formula; space group; system; functional; remark; result; experimental value
CuAu-ordered Al0.5Ga0.5N; -; -; PET-OMAD-S (machine-learned potential); -; volume 10.9 Å^3/atom; -
Al1 In6; C2/m; -; PW91; -; DOS within ~0.2 eV of EF 0.455 states/eV per atom; -
molybdenite (molybdenum disulfide); P6_3/mmc; point defect W_Mo, +1.5% biaxial strain in the (0001) plane, 1/8 doping; vdW-DF2; doubtful: it relaxed to a cell whose proportions differ from the given one's by over 8%; energy of substitution 0.23 eV; -
MgZn2-type BaMg2; -; (10-10) surface, 17.0-Å-thick slab; r²SCAN; -; E_vac − EF 2.33 eV; -
Co3 Ni2 Si10; C2/m; point defect Al_Co (site 2 of 2), 1 of 6 replaced; LDA; doubtful: it includes the strain energy of another functional's geometry; energy of substitution 3.50 eV; -
In2 Mg1; C2/m; (010) surface, 8.7-Å-thick slab; GGA-PBEsol; -; E_vac − EF 3.99 eV; -
zinc-blende boron phosphide; -; (110) surface, 4.8-Å-thick slab; PET-OMAD-S (machine-learned potential); -; surface energy γ 2.22 J/m²; -
ordered RbCl0.5Br0.5; P4/mmm; -; GGA-PBEsol; -; volume 31.5 Å^3/atom; -
IrRh5; -; (100) film, about 13 Å thick ({111} on the underlying cubic axes); r²SCAN; -; DOS within ~0.2 eV of EF 1.335 states/eV per atom; -
Al3 Co1 Ni1 Pt1; P4mm; (110) surface, 4.1-Å-thick slab; GGA-PBE; -; calculated energy band gap 0.00 eV; -
Pt1 Te1; R-3m; at a (0001) biaxial strain of +1%; GGA-PBEsol; -; DOS within ~0.4 eV of EF 0.450 states/eV per atom; -
Cd1 Mg1 O3 Zn1; Cm; point defect Cd_i^0, 36-atom supercell, referenced to the pure elements; PBE+D3; doubtful: it includes the strain energy of another functional's geometry; E_form 2.13 eV; -
fcc silver; -; (111) surface, 12.0-Å-thick slab; GGA-PBEsol; -; E_vac − EF 4.62 eV; work function 4.6 eV (single crystal, (111) face, UPS secondary electron cutoff)
ordered In0.5Ga0.5P0.5As0.5; I2_12_12_1; -; HSE; doubtful: it includes the strain energy of another functional's geometry; ΔH_mix relative to In2PAs (P-4m2) and Ga2PAs (P-4m2) 9.739 meV atom⁻¹; -
ordered Ga0.5Al1.5BAs3; Cm; point defect Ga_i^0, 36-atom supercell, referenced to the pure elements; SevenNet-0 (machine-learned potential); -; E_form 0.96 eV; -
Cs1 F4 Sc1; I-4m2; (100) surface, 8.1-Å-thick slab; GGA-PBEsol; -; calculated energy band gap 6.35 eV; -